At the PET-OMat-S (machine-learned potential) level, CaHfIr in P4/nmm shows a lowest optical-branch frequency at the BZ center (negative for an imaginary mode) of 81.46 cm⁻¹. According to EAM (force field), TaW2Mo2 in R-3m has a shear modulus (VRH average) of 123.4 GPa, an isotropic Young's modulus in the Voigt–Reuss–Hill (VRH) scheme of 320.3 GPa, a C11 of 430.9 GPa, a C12 of 183.8 GPa, a C13 of 180.4 GPa and a C33 of 427.1 GPa. At the evGW0@PBEsol level, In2Al2PSb3 in Cmm2 shows a theoretical E_gap of 0.7 eV. According to BEEF-vdW, the (110) facet of Nb5Pd4Au in P4/mmm (d_slab = 7.9 Å) (remark: doubtful: it includes the strain energy of another functional's geometry) has a surface energy per unit area of 2.1 J/m². According to LDA, a neutral native nitrogen interstitial in GaAl4B3N8 in Cm (48-atom supercell) has a cell spin magnetic moment of 1 Bohr magnetons and a largest single-site spin moment (m_max) of 0.400 Bohr magnetons. According to r²SCAN, a neutral Br-on-Pd antisite in Tl2PdBr4 in P4/mmm (28-atom cell) has a mean outward relaxation of the nearest neighbours around the defect of 0.488 Å and a displacement d_max of the most displaced host atom of 0.889 Å. According to rev-vdW-DF2, Hf substituting for Y in LaYO2 in R-3m (1 in 7) has a theoretical energy gap between occupied and unoccupied states of 0.000 eV. At the r2SCAN+D3(BJ) level, an atomically thin sheet of NbSe2I2 in C2/m (1L) shows a cleaving energy of 0.2 J/m². At the LDA level, the (010) facet of Sc3SiTe2 in C2/m (d_slab = 6.0 Å) shows a density of states within about 0.2 eV of the Fermi energy of 0.656 states/eV per atom. According to MACE-MPA-0 (machine-learned potential), neutral bismuth on the titanium site in CuTi2Bi3 in P-4m2 (24-atom cell, μ_i = μ_i(pure element)) has a formation energy of 1.2 eV. According to r²SCAN, the (11-20) facet of Pt3Cu in R-3m (d_slab = 5.4 Å) has a workfunction of 5.3 eV. At the HSE12s level, cadmium substituting for aluminum in RuCu3Al8 in Pm-3m (1 of 32 replaced) shows a density of states within about 0.4 eV of the Fermi energy of 0.319 states/eV per atom. According to MACE-MPA-0 (machine-learned potential), gallium substituting for scandium in Sc6TeO12 in R-3 (1 of 12 replaced) has a substitution energy E_sub of 4.7 eV. According to r2SCAN+rVV10, the (11-20) facet of Co3Ni in R-3m (d_slab = 6.1 Å) has a net spin moment of 1.6 Bohr magnetons per atom. According to rMS-RPBEl, Zr substituting for La in LaPbO2Cl in P21/m (1 in 6) (remark: doubtful: it includes the strain energy of another functional's geometry) has a substitution energy E_sub of 2.3 eV. According to r²SCAN, GaAlBi2 in R3m has an a-axis lattice constant of 4.500 Å and a lattice parameter c of 22.02 Å. At the HSE06+D3(BJ) level, the neutral lithium interstitial in AlBr4 in P-1 (30-atom supercell) (remark: doubtful) shows a theoretical largest energy gap near the Fermi level of 1.990 eV. According to r2SCAN+SOC, the (110) facet of MgPtAs in F-43m (d_slab = 6.4 Å) has a workfunction of 4.3 eV. At the HSE level, the (110) facet of Ba8Pt3Pd2 in C2/m (d_slab = 22.9 Å) shows a theoretical E_gap of 0.0 eV. At the HSE level, lead substituting for aluminum in Cd4Al6O12Te in I-43m (1 of 12 replaced) shows a theoretical largest energy gap near the Fermi level of 1.645 eV, a theoretical energy gap between occupied and unoccupied states of 0.994 eV, a cell spin magnetic moment of 1 Bohr magnetons and a largest single-site spin moment (m_max) of 0.150 Bohr magnetons. At the GGA-PBEsol level, lithium substituting for silver in AgInGa2 in P4/mmm (1 of 8 replaced) shows a density of states within about 0.4 eV of the Fermi energy of 0.364 states/eV per atom. According to HSE, a neutral O interstitial in MgAu4CuAl2 in R-3m (32-atom cell, from the pure elements) (remark: doubtful: it includes the strain energy of another functional's geometry) has a formation energy of -1.7 eV. At the HSEsol level, the (100) surface of Ti2TaNbN4 in I4/mmm (4.3 Å film) shows a theoretical E_gap of 0.0 eV. According to LDA, an atomically thin sheet of H3CdSI3 in P1 (4-layer slab) has a hole conductivity effective mass (directional harmonic mean) of 1.511 m₀.